DFT results

r2SCAN+rVV10 run on single Sb atom on suspended single-layer 1H-WSe₂ with one V_Se in the top face, where it lands from above finished: Bader charge of Sb = 0.01 e, Hirshfeld moment of Sb = 0.13 μB, net spin moment = 1 μB, shortest Sb-W distance = 2.76 Å